First-principles data

Calculations on RbKS (Pnma) with r²SCAN yield a density of 2.67 g cm⁻³, an energy relative to competing phases of -8 meV per atom and an atomisation energy per atom of 2.76 eV per atom.
Calculations on Ca$_3$Mn$_2$O$_7$ (No. 139) with r²SCAN yield an elastic shear modulus of 104 GPa and an elastic modulus of 261 GPa.
With r²SCAN, we obtain for β-lead(IV) oxide (No. 136) a magnetic moment of 0.00 μ_B/atom.
With r²SCAN, we obtain for infinite-layer CaCuO$_2$ a calculated E$_g$ (direct) of 1.02 eV.
Calculations on YbTaO$_4$ (ytterbium tantalate) (No. 13) with r²SCAN yield an elastic shear modulus of 76 GPa and an elastic modulus of 195 GPa.
With derived from r2SCAN and from AFQMC on cohesion (with the RPA's size correction), we obtain for KLiZnS$_2$ (No. 119) a cohesive energy density (CED) by auxiliary-field QMC of 0.1614 eV/Å³.
With r²SCAN, we obtain for Sc3MgC4 (Immm) a density of 3.55 g cm⁻³, an energy relative to competing phases of 27 meV per atom, an atomisation energy per atom of 5.98 eV per atom and a DOS at the Fermi level of 0.24 per eV per atom.
With r²SCAN, we obtain for the (101) surface of Ni$_3$B (trinickel boride) (No. 62) (no spin) a work function of 4.72 eV.
With PBEsol+DMFT at 600 K, paramagnetic, we obtain for Cs$_2$RuO$_4$ (caesium ruthenate) (No. 62) a highest DMFT-calculated instantaneous local moment along the quantization axis of 1.95 μ_B, a largest long-lived local moment of the paramagnet along a single axis from dynamical mean-field theory of 1.27 μ_B and a paramagnetic DFT+DMFT gap of 0.0 eV.
With r²SCAN, we obtain for CaAcZn$_2$ (No. 225) a mean atomic volume of 27.4 Å³ per atom.
With r²SCAN, we obtain for the FeCo$_3$Ni$_3$(21$\bar{3}$1) surface (No. 176) a work function of 4.76 eV.
With r2SCAN+rVV10, we obtain for anti-Ruddlesden-Popper Sr$_4$Sb$_2$O a mean atomic volume of 30.2 Å³ per atom.
Calculations on ZrMn$_6$Sn$_6$ (No. 191) with r²SCAN yield a bulk modulus B$_0$ of 69 GPa.
With r²SCAN, we obtain for AlZr4N3 (P63/mmc) a calculated bandgap energy of 0.00 eV.
Calculations on the CaZr$_2$Ir$_2$(001) surface (No. 139) with r²SCAN yield a surface energy σ of 1.29 J m-2.
Calculations on IrGe$_4$ (No. 152) with r2SCAN+rVV10 yield a magnetic moment of 0.00 μ_B/atom.